Calculated properties

compound	case	theory	remark	result
ZrO2 (Pca2₁) doped with Te at 3.12% of the cation sublattice	zero external stress, one Zr31TeO64 SQS supercell, one domain, index 1 for the long axis and 3 for the polar axis, pointing along P relative to fluorite	HSE06	not checked against measurements	C11 344 GPa; C22 390 GPa; C33 384 GPa; C23 126 GPa; C13 99 GPa; C12 133 GPa
wurtzite-structure ZnO containing 16.7 at.% sodium and 16.7 at.% gallium relative to total cations	0 GPa, Zn32Na8Ga8O48 quasirandom supercell, single configuration, one polar domain	r²SCAN	not checked against measurements	C11 170 GPa; C12 99 GPa; C13 87 GPa; C33 164 GPa; C44 35 GPa
wurtzite AlN with La on 4.17% of the cation sites	stress-free, one quasi-random Al46La2N48 cell, single domain	r²SCAN	not checked against measurements	C11 369 GPa; C12 135 GPa; C13 106 GPa; C33 358 GPa; C44 109 GPa
wurtzite AlN with Ca on 8.33% of the cation sites and Ti on 8.33% of the cation sites	(0001) film at -1% biaxial strain, one quasi-random Al40Ca4Ti4N48 cell, single domain	LDA	not checked against measurements	C11 343 GPa; C12 155 GPa; C13 126 GPa; C33 309 GPa; C44 93 GPa
wurtzite Al0.67Sc0.33N containing 8.33 at.% gallium relative to total cations	(0001) growth plane, +1% biaxial strain, one quasi-random Al28Sc16Ga4N48 simulation cell, free of domain walls	r²SCAN	not checked against measurements	C11 299 GPa; C12 141 GPa; C13 128 GPa; C33 191 GPa; C44 106 GPa
Hf0.5Zr0.5O2 in the polar orthorhombic Pca2_1 structure with Al replacing 12.5% and Si replacing 6.25% of the cations, charge-balanced by vacancies on 3.12% of the O sites	zero external stress, one Hf13Zr13Al4Si2O62 SQS supercell, one domain, index 1 for the long axis and 3 for the polar axis, pointing along P relative to fluorite	PBEsol	not checked against measurements	C11 199 GPa; C22 324 GPa; C33 325 GPa; C23 111 GPa; C13 57 GPa; C12 90 GPa
wurtzite Al0.67Sc0.33N in which Zn replaces 8.33% of the cations and O replaces 8.33% of the anions	0 GPa, Al28Sc16Zn4N44O4 quasirandom supercell, single configuration, one polar domain	LDA	not checked against measurements	C11 299 GPa; C12 165 GPa; C13 136 GPa; C33 171 GPa; C44 100 GPa
polar orthorhombic (Pca21) HfO2 with Y on 3.12% of the cation sites and Ta on 3.12% of the cation sites	stress-free, one quasi-random Hf30YTaO64 cell, single domain, axis 1 the long one and 3 along the polarization as counted from fluorite	LDA	not checked against measurements	C11 424 GPa; C22 415 GPa; C33 397 GPa; C23 140 GPa; C13 134 GPa; C12 171 GPa
Pca2₁ Hf0.5Zr0.5O2 with 6.25% Sc on cation sites, compensated by vacancies on 1.56% of O sites	coherently strained (001) film, -3% biaxial, disorder represented by one Hf15Zr15Sc2O63 quasirandom cell, single ferroelectric domain, 1-axis long, 3-axis parallel to the fluorite-referenced polarization	PBEsol	not checked against measurements	C11 446 GPa; C22 386 GPa; C33 423 GPa; C23 161 GPa; C13 148 GPa; C12 217 GPa
Pca2₁ ZrO2 with 6.25% Mg on cation sites, compensated by vacancies on 3.12% of O sites	coherently strained (001) film, +2% biaxial, disorder represented by one Zr30Mg2O62 quasirandom cell, single ferroelectric domain, 1-axis long, 3-axis parallel to the fluorite-referenced polarization	PBEsol	not checked against measurements	C11 231 GPa; C22 324 GPa; C33 331 GPa; C23 106 GPa; C13 73 GPa; C12 69 GPa
polar orthorhombic (Pca21) Hf0.5Zr0.5O2	(001) film at +2% biaxial strain, one quasi-random Hf16Zr16O64 cell, single domain, axis 1 the long one and 3 along the polarization as counted from fluorite	PBEsol	not checked against measurements	C11 265 GPa; C22 362 GPa; C33 343 GPa; C23 109 GPa; C13 76 GPa; C12 84 GPa
Hf0.5Zr0.5O2 in the polar orthorhombic Pca2_1 structure with La replacing 3.12% and Y replacing 3.12% of the cations, charge-balanced by vacancies on 1.56% of the O sites	zero external stress, one Hf15Zr15LaYO63 SQS supercell, one domain, index 1 for the long axis and 3 for the polar axis, pointing along P relative to fluorite	HSE06	not checked against measurements	C11 348 GPa; C22 383 GPa; C33 384 GPa; C23 123 GPa; C13 102 GPa; C12 133 GPa